{"compound": "gas-phase reaction SiCl3(NMe2) → SiHCl3 + MeN=CH2", "method": "PBE0-D3(BJ)", "remark": "not checked against measurements", "enthalpy of activation, ΔH‡, at T = 298 K for one step [kJ mol⁻¹]": 308.9, "entropy change from reactants to transition state at 298 K and 1 bar, one step [J/(mol K)]": -2}
{"compound": "the gas-phase reaction Sb(NEt2)3 → Sb(NHEt)(NEt2)2 + C2H4", "method": "r2SCAN-D4//PBE0-D3(BJ)", "remark": "not checked against measurements", "enthalpy of activation, ΔH‡, at T = 298 K for one step [kJ mol⁻¹]": 245.1}
{"compound": "gas-phase reaction Sn(tBu)4 → SnH(tBu)3 + Me2C=CH2", "method": "PBE0-D3(BJ)", "remark": "not checked against measurements", "enthalpy of activation, ΔH‡, at T = 298 K for one step [kJ mol⁻¹]": 328.4, "entropy change from reactants to transition state at 298 K and 1 bar, one step [J/(mol K)]": 32}
{"compound": "gas-phase reaction AlH2Br → AlH + HBr", "method": "RPBE//PBE0-D3(BJ)", "remark": "the same calculation in ωB97M-V missed its lab check on main-group barriers; the saddle lies below the separated products", "ΔH‡ at 298 K for one step [kJ mol⁻¹]": 235.2}
{"compound": "the gas-phase abstraction Nb(CH3)3Cl2 + H → Nb(CH3)3Cl + HCl", "method": "PBE0-D3(BJ)//ωB97X-D3(BJ)", "remark": "the same calculation in ωB97M-V missed its lab check on activation energies", "enthalpy of activation at 298 K (doublet pathway, from separated reactants) [kJ mol⁻¹]": 12.2}
{"compound": "gas-phase protolysis Pt(MeCp)(CH3)3 + CH3OH → Pt(CH3O)(CH3)3 + MeCpH", "system": "MeCpH: 1-methylcyclopentadiene", "method": "PW6B95-D3(BJ)//ωB97X-D3(BJ)", "remark": "the same calculation in ωB97M-V missed its lab check on activation energies; the saddle lies below the separated products", "ΔH‡ (298 K, singlet path, vs. separated reactants) [kJ mol⁻¹]": 88.2}
{"compound": "gas-phase reaction IrO2 → Ir + O2", "method": "r2SCAN-D4//PBE0-D3(BJ)", "remark": "the same calculation in ωB97M-V missed its lab check on main-group barriers; the saddle lies below the separated products; the program warned about an electronic state", "ΔH‡ at 298 K for one step [kJ mol⁻¹]": 437.3}
{"compound": "gas-phase reaction TeHCl → Te + HCl", "method": "CCSD(T)//PBE0-D3(BJ)", "remark": "not checked against measurements; the products need a change of spin", "enthalpy of activation, ΔH‡, at T = 298 K for one step [kJ mol⁻¹]": 159.6}